When lead sesquioxide in P2_1/c, No. 14 is calculated with LAK, the mh* (harmonic average over directions) is 2.491 m0. We ran r2SCAN on chalcopyrite-type LiN2P (-1.5% (001) biaxial strain) and found that its mh* (harmonic average over directions) is 1.358 m0.